* hydroxylated monoclinic ZrO2 (-111) facet with 4.5 μ-OH groups per nm², Cl atom (bonded to B, and to Zr of the surface; one of 2 alike) of intact adsorbed BCl3, areal coverage of 0.75 per square nanometer: PBEsol ΔSCF on r²SCAN+rVV10 geometries (remark: its lab check passed, but had no case like this; a bond of the surface opens) Cl 2p3/2 BE (vs. E_vac of the adsorbate-free surface, one-point calibration to experiment) 204.47 eV